Task: estimate the r²SCAN+rVV10 result for the chromium tantalum telluride CrTa4Te4 (Pbam, No. 55).
Answer: partial DOS of Cr 3d states at EF per eV and Cr atom 0.25, partial DOS of Ta 5d states at EF per eV and Ta atom 0.29, partial DOS of Te 5s states at EF per eV and Te atom 0.002 and partial DOS of Te 5p states at EF per eV and Te atom 0.067